Within vdW-DF, MgNbRuAl (F4̄3m) is found to have a heat of formation of -0.34 eV atom⁻¹.
La₄ZnPdN₄ (Cmmm) was studied in SevenNet-0 (machine-learned potential) (remark: without LO-TO splitting), where its ω_max(Γ) equals 435 1/cm.
LiNbO3-type MgTiO3 (R3c) (+2.25% uniaxial strain along [1-100]) was studied in DD-RSH-CAM, where its theoretical band gap equals 6.61 eV. When unstrained MgTiO3 (R-3) is measured, the band gap is 3.7 eV (298 K).
Within GGA-PBEsol, YGa3 (Pm-3m) (on the lattice of YPt3) (remark: without LO-TO splitting) is found to have an ω_max(Γ) of 254 1/cm.